Simulation summary

Ti₂Rh (space group I4/mmm, tetragonal), -3% [001] uniaxial strain | DFT-PBEsol | mean density of states in a window of roughly ±0.2 eV centred on E_F 0.521 states/eV per atom | mean Fermi velocity ⟨v_F⟩ 3.846 10⁵ m/s | energy relative to the unstrained structure 8.294 meV per atom | uniaxial stress (tension positive) -5.968 GPa
LuSbI6 (space group C2) | HSE06+BSE (remark: doubtful) | E_b (lowest direct exciton) 0.505 eV | spectral position of the lowest-energy bright exciton 2.740 eV | n_BSE(589 nm) 2.767